DFT results

| formula | symmetry | functional | remark | result |
|---|---|---|---|---|
| monoclinic SnCsH | P2_1/m, no. 11 | r²SCAN+rVV10 | - | exfoliation energy 17.4 meV/Å²; energy cost per atom of exfoliating a layer 79 meV/atom; ionization potential (IP) of the isolated layer 2.05 eV |
| MnTaS4 | C2/m | r²SCAN+rVV10 | - | exfoliation energy 21.5 meV/Å²; energy cost per atom of exfoliating a layer 73 meV/atom; single-layer electronic density of states at the Fermi energy 0.32 per eV per atom; work function W of the 2D sheet 5.64 eV; M_tot (monolayer) 3.87 μB per formula unit |
| orthorhombic C10H8CdCl2N2 | Pban, no. 50 | r²SCAN+rVV10 | - | exfoliation energy 19.6 meV/Å²; energy cost per atom of exfoliating a layer 37 meV/atom; ionization potential (IP) of the isolated layer 5.84 eV; monolayer electron affinity χ 3.55 eV |
| triclinic C14H24N6Rb2 | P-1, no. 2 | r²SCAN+rVV10 | - | exfoliation energy 14.0 meV/Å²; energy cost per atom of exfoliating a layer 13 meV/atom; ionization potential (IP) of the isolated layer 2.14 eV; monolayer electron affinity χ 1.29 eV; monolayer thickness excluding van der Waals radii 8.90 angstrom |
| AlSiAsSe | P3m1 | r²SCAN+rVV10 | - | exfoliation energy 15.4 meV/Å²; energy cost per atom of exfoliating a layer 46 meV/atom; E_exf (lower-energy stacking) 16.4 meV/Å²; electrostatic potential step across the monolayer 0.77 eV |
| rhombohedral GaPt3O8 | R-3m, no. 166 | r²SCAN+rVV10 | - | exfoliation energy 26.2 meV/Å²; energy cost per atom of exfoliating a layer 72 meV/atom; E_exf (lower-energy stacking) 27.6 meV/Å²; single-layer electronic density of states at the Fermi energy 0.47 per eV per atom |
| Ni5SnS2 | I4/mmm | r²SCAN+rVV10 | - | exfoliation energy 29.4 meV/Å²; energy cost per atom of exfoliating a layer 49 meV/atom; single-layer electronic density of states at the Fermi energy 0.40 per eV per atom; work function W of the 2D sheet 5.32 eV; monolayer thickness excluding van der Waals radii 6.21 angstrom |
| NdTe3 | Cmcm | r²SCAN+rVV10 | 4f levels left out | exfoliation energy 22.8 meV/Å²; energy cost per atom of exfoliating a layer 54 meV/atom; single-layer electronic density of states at the Fermi energy 0.20 per eV per atom; work function W of the 2D sheet 5.07 eV; monolayer thickness excluding van der Waals radii 9.39 angstrom |